First-principles data

According to LDA, HfSr2Te4 [Pbam] has a hole effective mass mh* harmonically averaged over directions of 0.331 m_0.